DFT results

According to r2SCAN, a Zn atom (with a share of the trapped electrons; neighbours O at 2.00, 2.02 and 2.05 Å; nearest metal Zn at 2.51 Å; 1.75 Å from the defect) at an O vacancy (charge 0; the missing O was bonded to 1 Ga and 3 Zn; nearest metals Zn at 1.7 Å, Zn at 1.8 Å, Ga at 1.8 Å, Zn at 2.6 Å and In at 3.4 Å) in a-InGaZnO4 (remark: not checked against measurements; a learned potential made the glass; with the core hole its sign may differ) has an initial-state Zn 1s core-level binding energy shift relative to the Zn average in the defect-free film of 0.89 eV and an initial-state contribution to the Zn 1s binding energy shift, referenced to the same atom with no defect present of 0.70 eV.